bare, unpassivated amorphous InGaZnO4, surface Zn atom (bonded to 3 O, and to N of the adsorbate; 1.5 Å below the adsorbate-free surface's top heavy atom) beside intact adsorbed trisilylamine, adsorbed at an areal density of 0.86/nm²
functional: r²SCAN+rVV10
remark: one small patch, and a learned potential made the glass; at best metastable, as a reacted form is lower
shortest Zn–O bond length: 1.96 Å
max. Zn-O bond distance: 2.03 Å
bond length between surface Zn and adsorbate N: 2.05 Å